Simulation summary

Calculations on CaInSn2 (space group P4/mmm, tetragonal) with DFT-r2SCAN yield a bulk modulus of 47 GPa.
With DFT-r2SCAN, we obtain for MnGaAl (space group P42/mmc, tetragonal) a bulk modulus of 92 GPa.
Calculations on TiCr2Al5 (space group I4/mmm) with DFT-r2SCAN yield a bulk modulus of 108 GPa.
Calculations on zinc germanium arsenide (ZnGeAs2) (space group P-4m2, tetragonal) with DFT-r2SCAN yield a bulk modulus of 70 GPa.